{"formula": "GaBP2", "sg": "R3m", "xc": "PBE+D4", "directional harmonic mean hole mass ⟨1/m_h*⟩⁻¹ [m_e]": 0.263, "Hill shear modulus [GPa]": 83.62, "polycrystalline Young's modulus (Hill) [GPa]": 199.5, "C11 [GPa]": 210.7, "C12 [GPa]": 45.08}
{"formula": "Li8PbO6", "sg": "R-3", "case": "+1.6% uniaxial strain along [0001], other dimensions held", "xc": "WC", "remark": "doubtful", "directional harmonic mean hole mass ⟨1/m_h*⟩⁻¹ [m_e]": 1.576}
{"formula": "Ge5Si9", "sg": "R3m", "case": "uniaxial ε_[0001] = +1.5%, ε_⊥ = 0", "xc": "PBE", "directional harmonic mean hole mass ⟨1/m_h*⟩⁻¹ [m_e]": 0.148, "E(ε) − E(0) [meV/atom]": 2.433, "axial stress under uniaxial loading (tensile positive) [GPa]": 2.484}
{"formula": "Al2Ga3AsSb4", "sg": "Imm2", "xc": "PBEsol", "remark": "doubtful: the gap is so narrow that the bands may be inverted", "directional harmonic mean hole mass ⟨1/m_h*⟩⁻¹ [m_e]": 0.066}
{"formula": "MoSSe", "sg": "P-6m2", "case": "+1% biaxial strain in the (0001) plane", "xc": "LDA", "directional harmonic mean hole mass ⟨1/m_h*⟩⁻¹ [m_e]": 0.738, "E(ε) − E(0) [meV/atom]": 2.656, "average in-plane normal stress (+ tensile, − compressive) [GPa]": 2.575}
{"formula": "ordered Sb2S1.5Se1.5", "sg": "Pmc21", "case": "[001] axis strained uniaxially by +3.6%", "xc": "PBE+D3(BJ)", "directional harmonic mean hole mass ⟨1/m_h*⟩⁻¹ [m_e]": 0.591, "E(ε) − E(0) [meV/atom]": 3.063, "axial stress under uniaxial loading (tensile positive) [GPa]": 1.059}
{"formula": "zinc chromite", "sg": "I41/amd", "xc": "PBE", "directional harmonic mean hole mass ⟨1/m_h*⟩⁻¹ [m_e]": 2.359, "max. atomic spin moment m_s [μ_B]": 2.522}
{"formula": "Sc2GeSiO7", "sg": "Cm", "xc": "r2SCAN", "remark": "doubtful", "directional harmonic mean hole mass ⟨1/m_h*⟩⁻¹ [m_e]": 3.000}